DFT results

LAK on r2SCAN geometries predicts that an O atom (bonded to 3 Zn; 3.23 Å from the defect) at an O vacancy (charge 0; the missing O was bonded to 1 Ga and 2 Zn; nearest metals Ga at 1.5 Å, Zn at 1.6 Å, Zn at 2.0 Å, Ga at 3.1 Å and Zn at 3.6 Å) in amorphous oxide of Ga and Zn in the atomic ratio 1:2 (remark: such values missed their lab check; a learned potential made the glass) has a ¹⁷O quadrupolar coupling constant C_Q of 3.43 MHz.
ωB97M-V//r2SCAN+rVV10 predicts that the reaction Mo(cht)(CO)3 → Mo(cht)(CO)2* + CO (Mo(cht)(CO)3 = tricarbonyl(cycloheptatriene)molybdenum) at a full inhibitor layer of acetylacetone (enol) (bound by Hacac + OH* → C5H7O2* + H2O; 3.6 per nm²), less one molecule per cell, on OH-terminated amorphous Al2O3 (7.2 OH nm⁻²) (supercell area of 1.11 nm²) (remark: not checked against measurements; one patch of a glass that a learned potential made; the slab has a lower form) has a ΔE_rxn (separated reactants → adsorbed products) of 1.45 eV and an overall reaction energy, separated reactants to separated products of 1.33 eV.
transition-state theory on optB88-vdW//r2SCAN+rVV10 gives trichloro(cyclopentadienyl)hafnium adsorbed on Si(100)-(2×1), with one H on each dimer atom (1.18 nm² cell, gas at 10 Pa) (remark: not checked against measurements) a common logarithm of the fraction of sites occupied by the intact molecule at equilibrium at 250 °C, disregarding reactions of -8.4.
r2SCAN-D4//ωB97X-D3(BJ) predicts that the EI fragmentation Mo(CO)5(PF3) + e⁻ → [PF3]⁺ + Mo(CO)5 + 2e⁻ (gas phase) (remark: not checked against measurements) has a thermochemical onset at 0 K of 12.61 eV.
r2SCAN+rVV10 predicts that a (111)-cut slab of cubic HfO2 (P-43m) with 5 cationic layers and vacuum on both sides (after adsorption of 4 H2O per 44 Å² on each of the two surfaces) (remark: not checked against measurements; the film left that phase as it relaxed, and what it became depends on the search; some molecules are loosely bound and turn easily; sensitive to the arrangement of H) has an average net cation charge from Bader analysis in cation layer 1, counted from the termination with the higher vacuum level of 2.67 e, an average net cation charge from Bader analysis in cation layer 2, counted from the termination with the higher vacuum level of 2.66 e, an average net cation charge from Bader analysis in cation layer 3, counted from the termination with the higher vacuum level of 2.66 e, an average net cation charge from Bader analysis in cation layer 4, counted from the termination with the higher vacuum level of 2.66 e and an average net cation charge from Bader analysis in cation layer 5, counted from the termination with the higher vacuum level of 2.66 e.
HISS gives a P-for-Si substitution in hafnon (HfSiO4) (total magnetic moment 0 μB for q = +1 and 1 μB for q = 0) (remark: one charge is never the lowest (negative U); this method missed its lab check) a donor level (+1/0) above Ev of 7.54 eV and a donor level (+1/0) below Ec of 0.67 eV.
LAK on r2SCAN geometries gives an O atom (bonded to 1 In, 1 Ga and 1 Zn at 1.81 to 2.10 Å) in am-InGaZnO4 (melt-quench model no. 5, without defects) (remark: such values missed their lab check; a learned potential made the glass) a ¹⁷O quadrupolar coupling constant C_Q of 5.40 MHz.
RPBE gives an N dangling bond (backed by three Ga) near the interface of Al2O3 on GaN(0001) (1.0 Å into the GaN from interface 2, the N face, (000-1), of GaN against Al2O3, total charge 0, reaction: N• + H2 → N-H + H) (remark: one path at one site in one model; no saddle lies above both ends; not checked against measurements) a relative energy of the transition state (zero: separated neutral dangling bond and H2 gas molecule) of 0.90 eV.
rev-vdW-DF2//r2SCAN+rVV10 gives AlMe3 adsorbed on AlN(10-10), with one OH on each top Al and one H on each top N (associative (non-dissociative) adsorption at 1.08 nm⁻²) (remark: not checked against measurements; counts from the monomer, though the vapour can be largely dimers; the surface is metastable, as it has a lower form) an adsorption energy, negative when adsorption is favourable of -1.22 eV.
LAK on r2SCAN geometries gives β-phase Ga2O3 (C2/m) at a doping level of 3.2×10²¹ cm⁻³ (Zr substituting for 8.33% of the Ga atoms) (neutral dopants periodically arranged on sites with 6-fold oxygen coordination, undoped lattice constants from r2SCAN, SOC omitted) (remark: not checked against measurements; the Fermi level is uncertain) a Fermi level relative to the conduction band minimum of 1.642 eV.
ωB97M-V/SMD//B3LYP-D4 predicts that aqueous-phase Si–N bond cleavage by H2O in the silicon nitride model cluster Si(NH2)2F-NHSiH3 (1 further explicit water, in pure water, associative path) (remark: this method missed its lab check; the change with temperature is unreliable; ωB97M-V's Si-N barriers are far below those from measured etch rates) has an effective activation Gibbs energy at 80 °C (maximum rise above the lowest preceding minimum, reactants included) of 83.4 kJ mol⁻¹, a log10 of the per-bond transition state theory rate in s⁻¹ at 80 °C in pure H2O of 0.5, an effective activation Gibbs energy at 160 °C (maximum rise above the lowest preceding minimum, reactants included) of 97.1 kJ mol⁻¹ and a log10 of the per-bond transition state theory rate in s⁻¹ at 160 °C in pure H2O of 1.2.
ωB97M-V//ωB97X-D3(BJ) gives the metathesis reaction CuCl + AlH(CH3)2 → CuH + Al(CH3)2Cl in the gas phase an Eckart tunneling coefficient of the highest-lying transition state at 100 °C of 1, an Eckart tunneling coefficient of the highest-lying transition state at 200 °C of 1, an Eckart tunneling coefficient of the highest-lying transition state at 300 °C of 1 and an Eckart tunneling coefficient of the highest-lying transition state at 400 °C of 1.
r2SCAN+rVV10//rev-vdW-DF2 predicts that CNH2(ads) → NH2(ads) + C(ads) on θ-CuAl2(001) with Al termination (remark: not checked against measurements) has a ΔrE for separately adsorbed species of -1.17 eV.
r2SCAN+rVV10 gives the reaction RuCp2 → Ru(C5H5)* + C5H5* (dissociative adsorption) on bare TiN(100) (1.16 nm² cell) (remark: not checked against measurements) an overall reaction energy, from the separated reactants to the product of -0.25 eV and an energy of the product at the best site found, relative to the separated reactants of -1.84 eV.
transition-state theory on rev-vdW-DF2//r2SCAN+rVV10 gives the reaction O-H* + Hf(NMe2)4 → O-Hf(NMe2)3* + HNMe2 (Hf(NMe2)4 = tetrakis(dimethylamido)hafnium) at a full inhibitor layer of 1,3-dimethylimidazol-2-ylidene (bound by IMe + H* → C5H9N2*; 0.7 per nm²) on amorphous SiO2 with 4.1 OH per nm² (1.45 nm² cell, gas at 10 Pa) (remark: not checked against measurements; from a constrained structure, not a true saddle; one patch of a glass that a learned potential made; the slab has a lower form; with estimated vibrations) a log10(r_net / s⁻¹) per site at 150 °C, competing reactions neglected of 0.4, a log10(r_net / s⁻¹) per site at 250 °C, competing reactions neglected of -0.7 and a log10(r_net / s⁻¹) per site at 350 °C, competing reactions neglected of -1.4.
r2SCAN on HSE06 geometries predicts that Ti on Si's site in beta-Si3N4 (space group P63/m) (charge -2, spin 1, about Cs symmetry, nucleus: N with 3 Si at 1.72 to 1.76 Å, 3.25 Å from the atom with the most spin) has a CQ(¹⁴N) of -2.22 MHz and a ∫(ρ↑ − ρ↓) dV over the atom's Voronoi cell of 0.025 electrons.
harmonic transition-state theory on r2SCAN+rVV10//rev-vdW-DF2 gives the reaction CoCp2* → Co(Cp)* + (Cp)* on Al/Co-terminated CoAl(110) (remark: the same calculation in rev-vdW-DF2 missed its lab check on barriers; the program warned about an electronic state; the saddle has no imaginary mode on a rigid slab; the energy of spin polarization is rev-vdW-DF2's; DFT didn't follow the whole path; the slab's lower magnetic state isn't used) a log10 of the forward rate constant in s⁻¹ at 200 °C of 2.1, a log10 of the forward rate constant in s⁻¹ at 300 °C of 3.9 and a log10 of the forward rate constant in s⁻¹ at 400 °C of 5.2.
PBE0-D3(BJ)//ωB97X-D3(BJ) predicts that electron-impact cracking of ReO3 gas to ReO2⁺ + O + 2e⁻ (remark: not checked against measurements; a ground state's spin is unsure) has a thermochemical onset at 0 K of 15.68 eV.
optB88-vdW//rev-vdW-DF2 predicts that the CH3OH/Mo(321) adsorption system (remark: the same calculation in rev-vdW-DF2 missed its lab check) has a surface binding energy of the adsorbate, Eb (negative if bound) of -1.05 eV and a formation energy referenced to gas-phase CH4, H2O and H2 of 0.10 eV.
r2SCAN-D4//ωB97X-D3(BJ) gives the gas-phase ion-pair formation e⁻ + GeCl(OH)2 → GeCl(OH)⁺ + OH⁻ + e⁻ (remark: not checked against measurements) a thermochemical onset at 0 K of 10.42 eV.
r2SCAN predicts that the N self-interstitial in wurtzite GaN (charge +2, C1 but nearly Cs symmetry, local vibrational mode: the highest of 3, mainly a stretch of N-N) has a kinetic energy distribution (KED) fraction for the N atom in the defect of 0.51, a modal KE fraction (N neighbor, 1.19 Å from defect N) of 0.49 and a vibration angle of the defect's N atom with respect to the c-axis of 56 °.
scalar-relativistic r2SCAN predicts that an isolated H⁰–W⁰ atom pair (lowest-lying state found, measured from the free-atom dissociation limit) (remark: not checked against measurements) has a two-body interaction energy at 0.07 Å separation of 8087.5 eV, a two-body interaction energy at 0.1 Å separation of 4609.2 eV, a two-body interaction energy at 0.125 Å separation of 3159.6 eV, a two-body interaction energy at 0.15 Å separation of 2267.2 eV, a two-body interaction energy at 0.2 Å separation of 1263.1 eV and a two-body interaction energy at 0.25 Å separation of 765.1 eV.
r2SCAN+rVV10 predicts that the reaction SiCl4 → SiCl3* + Cl* (dissociative adsorption) on clean (0001) surface of Ru (surface supercell of 1.01 nm²) (remark: other bonds change too) has a ΔZPE of reaction (separated reactants → product) of 0.00 eV.
rev-vdW-DF2 predicts that SiHCl2 adsorbed on the Si-terminated (111) face of C54-type TiSi2 after preadsorption of 8.8 Br atoms per nm² (A = 1.36 nm²) (remark: the surface itself rearranges; the layer rearranges into a higher form than its reference, and a lower one may exist; an adsorbed state may be short-lived; the layer has a lower arrangement that the search missed; the search may have missed a lower arrangement of the layer; may include a further rebuilding of the surface; the layer is metastable) has a shortest Si_ads–Si_surf distance of 2.38 Å, a max. Cl-Si bond length (adsorbate) of 2.06 Å and an intra-adsorbate Si–H bond length of 1.48 Å.